We ran GGA-PBEsol on AgSiSb (R3m, rhombohedral) and found that its lowest zone-centre optic mode frequency (negative when imaginary) is 56.40 cm⁻¹.

We ran GGA-PBEsol on CaSnS3 (R-3c) and found that its lowest zone-centre optic mode frequency (negative when imaginary) is -133.0 cm⁻¹.